DFT results

hexagonal GaRuZr (space group P-62m, hexagonal) by r2SCAN meta-GGA → unscreened plasma energy of free electrons 2.29 eV, least unscreened plasma energy over polarisations 1.74 eV, lowest plasmon 18.82 eV, sunlight absorbed by an opaque piece 46 %, daylight through a 10 nm film 20 %, width of hyperbolic range 0.00 eV